AuCu5AgIn2 (space group Cm) | PET-OMat-S (machine-learned potential) | formation energy from the elements: 0.0 eV per atom
HgZn4S3Se2 (space group Imm2) | DFT-r2SCAN | electron effective mass: 0.14 m_0
RuRhGa2 (space group P4/mmm), neutral Rh-on-Ga antisite, 32-atom cell | BEEF-vdW | density of states within about 0.4 eV of the Fermi energy: 0.500 states/eV per atom
Cu2CdGeS3Te (space group Cm), (010) slab, 15.8 Å thick layer | DFT-HSE06 | ionization potential: 6.1 eV
eldfellite (NaFeS2O8), neutral missing sulfur atom (V_S), 36-atom supercell | r2SCAN+rVV10 (remark: not the ground state) | net μ_spin per cell: 15 μB | maximum spin magnetic moment on a single atom: 4.058 μB
TiMoN2 (space group P63/mmc) | DFT-r2SCAN | lattice constant a: 2.862 Å | length of lattice vector c: 11.11 Å
RhCoCu2Al6 (space group P3m1), (11-20) slab, 4.1 Å thick layer | DFT-HSE06 (remark: doubtful) | density of states within about 0.2 eV of the Fermi energy: 0.357 states/eV per atom
TiPt7 (space group C2/m), Ta substituting for Ti, 1 in 4 | SOGGA11 (remark: doubtful: it includes the strain energy of another functional's geometry) | substitution energy: 0.4 eV
ScAuZnAl, (110) film, about 9 Å thick, with Hg for the outermost Zn | DFT-PBEsol | density of states within about 0.2 eV of the Fermi energy: 0.398 states/eV per atom
BiRu2AlO6 (space group R3), neutral missing ruthenium atom (V_Ru) (site 2 of 2), 40-atom supercell | DFT-r2SCAN | density of states within about 0.4 eV of the Fermi energy: 0.263 states/eV per atom | degree of spin polarisation around EF: -82.64 % | net μ_spin per cell: 10 μB | maximum spin magnetic moment on a single atom: 1.107 μB
anti-post-perovskite V3PN, (110) slab, 5.9 Å thick layer | DFT-r2SCAN | density of states within about 0.2 eV of the Fermi energy: 0.763 states/eV per atom
JBW zeolite SiO2, fluorine at the oxygen position (F_O) (site 2 of 4), 1-in-24 replacement | RS-DDH | net μ_spin per cell: 1 μB